Simulation summary

When NiPtOCl2 (C2/c, #15) is calculated with MACE-MPA-0 (machine-learned potential) (remark: doubtful: it relaxed to a cell whose proportions differ from the given one's by over 8%; without LO-TO splitting), the top optical phonon is 421 cm-1. We ran MACE-MPA-0 (machine-learned potential) on Pb2Cu2ZnO2S2 (I4/mmm, #139) and found that its energy of formation is -0.69 eV/atom. We ran MACE-MPA-0 (machine-learned potential) on VSnPtTe6 (Cm, #8) and found that its volume is 28.3 Å³/atom. We ran rVV10 on C3H7NO2Te (P2_12_12_1, #19) and found that its volume is 10.5 Å³/atom.